Computed values

With scalar-relativistic r2SCAN, we obtain for an isolated pair of neutral F and Pt atoms (lowest electronic state found) an energy of the highest occupied orbital at an internuclear distance of 0.25 Å of -4.19 eV, an energy of the highest occupied orbital at an internuclear distance of 0.3 Å of -6.47 eV, an energy of the highest occupied orbital at an internuclear distance of 0.35 Å of -6.24 eV, an energy of the highest occupied orbital at an internuclear distance of 0.4 Å of -6.07 eV, an energy of the highest occupied orbital at an internuclear distance of 0.45 Å of -5.91 eV and an energy of the highest occupied orbital at an internuclear distance of 0.5 Å of -5.59 eV.

With RPBE//rev-vdW-DF2, we obtain for the formation of H* and N* from NH* on a HfN(100) slab whose termination exposes both Hf and N atoms (remark: the program warned about an electronic state) an activation barrier relative to the adsorbed reactant of 2.30 eV.